Formula & Space group & Case & Theory & Remark & Result \\
\hline
MnSe$_3$Ta & No. 11 & - & HSEsol & - & maximum spin magnetic moment on a single atom 4.125 Bohr magnetons \\
BiIn$_2$SbZr$_{12}$ & No. 202 & - & PBEsol & - & calculated energy gap 0.00 eV \\
silver lanthanum tungstate (LaAgW$_2$O$_8$) & No. 82 & - & HSE06 & - & lattice parameter a 5.421 Å; c-axis lattice parameter 11.64 Å; volumetric mass density 7.205 g cm⁻³; mean nearest-neighbour distance 1.911 Å; shortest Ag–X distance (X in the first shell) 2.569 Å; longest Ag–neighbour distance in the first coordination sphere 2.647 Å \\
F$_5$PtRb$_2$ & No. 123 & - & r2SCAN & - & volumetric mass density 4.883 g cm⁻³; mean nearest-neighbour distance 2.265 Å; lattice parameter a 6.001 Å; c-axis lattice parameter 4.354 Å; average Rb-site bond length (10 nearest neighbors) 3.034 Å \\
ordered NaAl$_{0.5}$Ga$_{0.5}$S$_{0.5}$Se$_{1.5}$ & No. 1 & - & r2SCAN0 & - & calculated energy gap 4.48 eV \\
PtY$_2$Zn & No. 123 & - & PBEsol & without LO-TO splitting & highest phonon wavenumber at q = 0 (without LO–TO splitting) 189 cm^-1 \\
Ti2Zr2O & P4/mmm & on the lattice of Hf2Zr2O & BEEF-vdW & - & K$_0$ 85 GPa \\
BiCsO$_5$Sr$_2$ & No. 71 & using the RbSr$_2$BiO$_5$ cell parameters & HSE06 & - & calculated energy gap 2.91 eV \\